Simulation summary

HSE06 at r2SCAN's lattice run on beta-Ga2O3, complex formed by an interstitial H atom and Be substituting for Ga (H(i)–Be(Ga)), charge +1, at a 4-fold site of Ga, C1 symmetry finished: H–O bond length at the defect = 0.967 Å, H...O separation between the hydrogen of the defect and the closest acceptor it points towards = 2.158 Å, length of the shortest Be–O bond at the defect center = 1.582 Å
DFT-r2SCAN run on cubic In2O3, complex formed by an interstitial H atom and Ga substituting for In (H(i)–Ga(In)), charge +1, C1 symmetry finished: H–O bond length at the defect = 0.983 Å, H...O separation between the hydrogen of the defect and the closest acceptor it points towards = 1.777 Å, net μ_spin = 0 μB
DFT-r2SCAN run on ordered Hf0.5Zr0.5O2 (space group Pc, no. 7), complex formed by an interstitial H atom and Sc substituting for Hf (H(i)–Sc(Hf)), polar orthorhombic phase, Hf and Zr in alternate (001) planes, charge +1, C1 symmetry finished: H–O bond length at the defect = 0.976 Å, H...O separation between the hydrogen of the defect and the closest acceptor it points towards = 1.871 Å, net μ_spin = 1 μB
PBEsol at r2SCAN's lattice run on wurtzite ZnO (space group P63mc, no. 186), interstitial H atom (H(i)), charge +1, C3v symmetry finished: H–O bond length at the defect = 0.981 Å
DFT-r2SCAN run on rhombohedral LaAlO3 (space group R-3c, no. 167), interstitial H atom (H(i)), charge +1, C1 symmetry finished: H–O bond length at the defect = 0.981 Å, H...O separation between the hydrogen of the defect and the closest acceptor it points towards = 1.721 Å, net μ_spin = 0 μB
RPBE at r2SCAN's lattice run on InGaZnO4 (space group P2/m, no. 10), complex formed by an O self-interstitial and an interstitial H atom (O(i)–H(i)), Ga and Zn ordered in rows, charge +1, C1 symmetry finished: H–O bond length at the defect = 1.001 Å, H...O separation between the hydrogen of the defect and the closest acceptor it points towards = 1.696 Å, length of the defect's O-O bond = 1.458 Å
DFT-r2SCAN run on Si2N2O (space group Cmc21), vacancy of Si next to interstitial H, charge -3, C1 symmetry finished: H–O bond length at the defect = 0.996 Å, H...N separation between the hydrogen of the defect and the closest acceptor it points towards = 1.921 Å, net μ_spin = 0 μB
HSE06 at r2SCAN's lattice run on rutile GeO2, complex formed by an interstitial H atom and Ga substituting for Ge (H(i)–Ga(Ge)), charge 0, C1 symmetry finished: H–O bond length at the defect = 0.980 Å, H...O separation between the hydrogen of the defect and the closest acceptor it points towards = 1.962 Å
PBEsol at r2SCAN's lattice run on α-quartz SiO2, interstitial H atom (H(i)), charge +1, C1 symmetry (remark: may depend on the cell's size and k-points) finished: H–O bond length at the defect = 1.036 Å, H...O separation between the hydrogen of the defect and the closest acceptor it points towards = 1.71 Å
RPBE at r2SCAN's lattice run on monoclinic HfO2 (space group P21/c), Sn on Hf's site next to interstitial H, charge +1, C1 symmetry finished: H–O bond length at the defect = 0.983 Å, H...O separation between the hydrogen of the defect and the closest acceptor it points towards = 1.979 Å